{"formula": "bare C54-TiSi2(001)", "case": "C atom (bonded to H and 2 C; one of 5 alike) of intact adsorbed aniline, coverage 0.64 per nm²", "xc": "RPBE ΔSCF on r2SCAN+rVV10 geometries", "remark": "not checked against measurements; the thin slab distorts; the surface is metastable, as it has a lower form; a bond of the surface opens", "core-level C 1s binding-energy shift (relative to C bonded to H and 2 C in gaseous aniline, 1.39 and 1.40 Å from its heavy neighbours, after adding the adsorbate-free surface's work function) [eV]": -1.45}
{"formula": "α-quartz silicon dioxide", "sg": "P3₂21, #154", "case": "F–C complex (Fᵢ–C_O), charge -1, atom: C with 1 F at 1.46 Å and 2 Si at 1.74 Å, part of the defect", "xc": "r2SCAN ΔSCF", "remark": "such values missed their lab check", "core-level C 1s binding-energy shift (relative to C on Si's site at charge 0) [eV]": -10.11, "initial-state part of the C 1s shift (relative to C on Si's site at charge 0) [eV]": -9.21, "final-state (screening) part of the C 1s shift (relative to C on Si's site at charge 0) [eV]": -0.90}
{"formula": "(110) surface of molybdenum with a 2×1 superstructure of oxygen in threefold hollows at half-monolayer coverage", "case": "C atom (bonded to 3 H and C) of intact adsorbed acetic acid, areal coverage of 0.89 per square nanometer", "xc": "r2SCAN ΔSCF on r2SCAN+rVV10 geometries", "remark": "not checked against measurements", "core-level C 1s binding-energy shift (relative to C bonded to 3 H and C in gaseous AcOH, after adding the adsorbate-free surface's work function) [eV]": -0.58, "initial-state part of the C 1s shift (relative to C bonded to 3 H and C in gaseous AcOH, after adding the adsorbate-free surface's work function) [eV]": 1.38, "final-state (screening) part of the C 1s shift (relative to C bonded to 3 H and C in gaseous AcOH, after adding the adsorbate-free surface's work function) [eV]": -1.96}
{"formula": "pristine tungsten (110) substrate", "case": "C atom (in C2H6N; bonded to 3 H and N; one of 2 alike) of the adsorbed product of the step SiMe3* → SiMe2* + Me* (earlier: SiMe3(NMe2) dissociates at its bond to NMe2), areal coverage of 0.88 per square nanometer", "xc": "r2SCAN ΔSCF on r2SCAN+rVV10 geometries", "remark": "not checked against measurements; the product may have lower forms", "core-level C 1s binding-energy shift (relative to C bonded to 3 H and N in gaseous SiMe3(NMe2), after adding the adsorbate-free surface's work function) [eV]": -0.89, "initial-state part of the C 1s shift (relative to C bonded to 3 H and N in gaseous SiMe3(NMe2), after adding the adsorbate-free surface's work function) [eV]": 1.82, "final-state (screening) part of the C 1s shift (relative to C bonded to 3 H and N in gaseous SiMe3(NMe2), after adding the adsorbate-free surface's work function) [eV]": -2.71}
{"formula": "hydrogen-passivated Si₀.₅Ge₀.₅(100)-2×1 surface (one H on each dimer atom)", "case": "C atom (in C3H7O; bonded to H, O and 2 C) of reacted acetone (turned into C3H7O (with H from the slab, on Si)), areal coverage of 0.82 per square nanometer", "xc": "HSE06 ΔSCF on r2SCAN+rVV10 geometries", "remark": "not checked against measurements; one random arrangement of the alloy; other products may be lower", "core-level C 1s binding-energy shift (relative to C bonded to O and 2 C in gaseous acetone) [eV]": -2.88}
{"formula": "hydroxylated alpha-phase Al₂O₃ (0001) with 15.3 × 10¹⁴ bridging OH groups per cm²", "case": "C atom (in C3H8HfN; bonded to 3 H and N) of the adsorbed product of the step O-H* + (O)2Hf(NEtMe)2* → (O)3Hf(NEtMe)* + HNEtMe (earlier: Hf(NEtMe)4 binds at O-H and loses NEtMe as HNEtMe, then the grafted group loses NEtMe as HNEtMe to another O-H), areal coverage of 0.73 per square nanometer", "xc": "r2SCAN ΔSCF on r2SCAN+rVV10 geometries", "remark": "not checked against measurements; the product may have lower forms", "core-level C 1s binding-energy shift (relative to C bonded to 3 H and N in gaseous Hf(NEtMe)4) [eV]": -0.93, "initial-state part of the C 1s shift (relative to C bonded to 3 H and N in gaseous Hf(NEtMe)4) [eV]": -0.44, "final-state (screening) part of the C 1s shift (relative to C bonded to 3 H and N in gaseous Hf(NEtMe)4) [eV]": -0.49}
{"formula": "SiO₂/4H-SiC (polar faces, model 3)", "case": "C atom (bonded to 3 Si at 1.80 Å; 0.0 Å from the defect's centre; 0.7 Å into the 4H-SiC from the interface at the C face (000-1) of 4H-SiC) at a C dangling bond (backed by three Si) (charge -1; 0.7 Å into the 4H-SiC from the interface at the C face (000-1) of 4H-SiC) in a stack", "xc": "HSE06 ΔSCF", "remark": "atoms' shifts narrowly missed their lab check; one small model of the interface", "core-level C 1s binding-energy shift (relative to the mean line inside the 4H-SiC without the defect) [eV]": -2.05}
{"formula": "bare amorphous InGaZnO₄ substrate", "case": "C atom (bonded to O and Co; C-O 1.16 Å, C-Co 1.72 Å) of intact adsorbed dicobalt hexacarbonyl tert-butylacetylene, areal coverage of 0.86 per square nanometer", "xc": "r2SCAN ΔSCF on r2SCAN+rVV10 geometries", "remark": "not checked against measurements; one small patch, and a learned potential made the glass; less sure, as electrons probably drifted into a level that the hole pulls down", "core-level C 1s binding-energy shift (relative to C bonded to O and Co in gaseous CCTBA) [eV]": -0.08, "final-state (screening) part of the C 1s shift (relative to C bonded to O and Co in gaseous CCTBA) [eV]": -1.30}
{"formula": "hydrogen-terminated silicon (110) with one hydrogen atom on each outermost silicon atom", "case": "C atom (in CHF2; bonded to H and 2 F, and to Si of the surface) of reacted CF2 (turned into CHF2 (with H from the slab, on Si)), areal coverage of 0.80 per square nanometer", "xc": "r2SCAN ΔSCF on r2SCAN+rVV10 geometries", "remark": "not checked against measurements; other products may be lower", "core-level C 1s binding-energy shift (relative to C bonded to 2 F in gaseous CF2) [eV]": -5.29, "initial-state part of the C 1s shift (relative to C bonded to 2 F in gaseous CF2) [eV]": -1.50, "final-state (screening) part of the C 1s shift (relative to C bonded to 2 F in gaseous CF2) [eV]": -3.79}
{"formula": "bare TiN(100)", "case": "C atom (bonded to 3 H and Al, and to Ti of the surface) of intact adsorbed AlMe2Cl, coverage 0.86 per nm²", "xc": "r2SCAN ΔSCF on r2SCAN+rVV10 geometries", "remark": "not checked against measurements", "core-level C 1s binding-energy shift (relative to C bonded to 3 H and Al in gaseous AlMe2Cl, after adding the adsorbate-free surface's work function) [eV]": -2.71, "initial-state part of the C 1s shift (relative to C bonded to 3 H and Al in gaseous AlMe2Cl, after adding the adsorbate-free surface's work function) [eV]": -0.58, "final-state (screening) part of the C 1s shift (relative to C bonded to 3 H and Al in gaseous AlMe2Cl, after adding the adsorbate-free surface's work function) [eV]": -2.13}
{"formula": "monoclinic HfO₂(1̄11) hydroxylated to 2.3 bridged and 2.3 terminal OH groups/nm²", "case": "C atom (bonded to 2 H and 2 C; C-C 1.53 to 1.54 Å) of intact adsorbed BuPO3H2, areal coverage of 0.76 per square nanometer", "xc": "PBEsol ΔSCF on r2SCAN+rVV10 geometries", "remark": "not checked against measurements; at best metastable, as a reacted form is lower", "core-level C 1s binding-energy shift (relative to C bonded to 2 H and 2 C in gaseous BuPO3H2, 1.52 and 1.53 Å from its heavy neighbours) [eV]": -0.68}
{"formula": "Ru(0001), with a quarter layer of O in hcp hollows (2×2)", "case": "C atom (bonded to H and 2 C, and to Ru of the surface) of intact adsorbed Pt(MeCp)Me3, coverage 0.99 per nm²", "xc": "PBEsol ΔSCF on r2SCAN+rVV10 geometries", "remark": "not checked against measurements; partly dissociated, with a bond stretched by over 18%", "core-level C 1s binding-energy shift (relative to C bonded to H, 2 C and Pt in gaseous Pt(MeCp)Me3, 1.41, 1.43 and 2.33 Å from its heavy neighbours, after adding the adsorbate-free surface's work function) [eV]": -1.52}